We ran r²SCAN on r²SCAN+rVV10 geometries on a surface O atom (bonded to H and Al, and to Al of the adsorbate; donating 2 H bonds to O; 0.2 Å above the adsorbate-free surface's top heavy atom) beside the adsorbed product of the step O-H* + AlEt3 → O-AlEt2* + C2H6 on hydroxylated α-Al₂O₃(0001) slab carrying 15.3 bridging OH groups per square nanometer of surface (adsorption density 0.73 nm⁻²) (remark: the product may have lower forms) and found that its Bader charge on O in the ground state is -1.56 e and its final-state partial charge on O from Bader analysis, including the charge of the core hole is -0.95 e. We ran r²SCAN on P-4m2 Si₃Ge with 2.5×10²⁰ Bi atoms/cm³ occupying 2.08% of the Ge positions (periodically doped ordered alloy, neutral impurities, r2SCAN cell parameters from before doping, excluding SOC) (remark: not checked against measurements) and found that its energy of the conduction valley at 0.33 of the way from Γ to Z relative to the band edge (undoped host) is 0.189 eV and its change on doping in the energy of the conduction valley at 0.33 of the way from Γ to Z relative to the band edge is 0.051 eV. When an O atom (neighbours Ga at 2.02 Å (which has 5 O), In at 2.07 Å (5 O), In at 2.10 Å (5 O)) in a-InGaO (In:Ga = 1:1) (defect-free, melt-quenched sample 1, broadened by 1 eV, energy scale aligned to the experimental peak of ZnO) is calculated with LAK with a full core hole on r²SCAN geometries (remark: not checked against measurements; a learned potential made the glass), the maximum cross-section σ_max of the 1st of 4 O K-edge absorption peaks is 0.91 Mb, the maximum cross-section σ_max of O K-edge absorption peak 2 of 4 is 0.55 Mb, the oxygen K-edge X-ray absorption cross section at peak 3 of 4 is 0.69 Mb and the O K-edge XAS intensity at the top of peak 4 of 4 (as a cross section) is 0.63 Mb. We ran HSE06 on niobium occupying one tungsten site in a single layer of 2H-WS₂ in vacuum with both in-plane lattice constants expanded by 4% and found that its most stable charge state for EF at midgap is -1 e, its maximum stable defect charge q_max is 0.00 e and its most negative stable charge state is -1 e. We ran r²SCAN on an In atom (neighbours O at 2.03, 2.11, 2.15 and 2.27 Å; H at 1.83 Å; nearest metal Ga at 3.04 Å; 1.83 Å from the defect) at interstitial H (charge -1; as H on metal; nearest metals In at 1.8 Å, In at 2.0 Å, Ga at 2.4 Å, In at 2.9 Å and In at 3.5 Å) in amorphous In-Ga oxide (In:Ga = 3:1) (remark: such values missed their lab check, which had only other elements; a learned potential made the glass; usually not the lowest form at this charge; includes a lasting rearrangement of the glass; the sign means little, as η is near 1) and found that its ¹¹⁵In nuclear quadrupole coupling constant (C_Q) is -287 MHz and its electric field gradient asymmetry parameter is 0.90. When one impact of a neutral 25 eV H atom on one-layer-thick 2D MoS₂ (target at 0 K, bombarded at normal incidence, line of incidence 1.44 and 1.89 Å from two S atoms in the top surface plane, depth zero at the highest host atom, negative on the vacuum side) is calculated with r²SCAN molecular dynamics (remark: one trajectory, not a mean), the kinetic energy of the substrate at t = 5.6 fs is 0.01 eV, the kinetic energy of the substrate at t = 6.1 fs is 0.01 eV, the kinetic energy of the substrate at t = 7.4 fs is 0.02 eV, the kinetic energy of the substrate at t = 9.3 fs is 0.03 eV, the kinetic energy of the substrate at t = 10.2 fs is 0.03 eV and the kinetic energy of the substrate at t = 12 fs is 0.02 eV. When an adlayer of Cp on Pt(111) (surface cell area 1.69 nm²) is calculated with r²SCAN+rVV10//rev-vdW-DF2 (remark: not checked against measurements), the mean formation energy per adsorbate at 0.6 per nm², against CH₄(g) and H₂(g) is 4.23 eV, the mean formation energy per adsorbate at 1.2 per nm², against CH₄(g) and H₂(g) is 4.34 eV, the mean formation energy per adsorbate at 1.8 per nm², against CH₄(g) and H₂(g) is 4.45 eV, the mean formation energy per adsorbate at 2.4 per nm², against CH₄(g) and H₂(g) is 4.59 eV, the mean formation energy per adsorbate at 3.0 per nm², against CH₄(g) and H₂(g) is 4.96 eV and the mean formation energy per adsorbate at 4.1 per nm², against CH₄(g) and H₂(g) is 5.54 eV. We ran RPBE on vacancy-trapped nitrogen in Fe in Im-3m, No. 229 (FM order, CN(N–Fe) = 5) and found that its N LVM energy (lowest of 3 modes, fixed host) is 60 meV, its second-lowest of the three local vibrational mode energies of N (host atoms fixed) is 60 meV and its highest of the three localised-mode energies of nitrogen (frozen host) is 67 meV.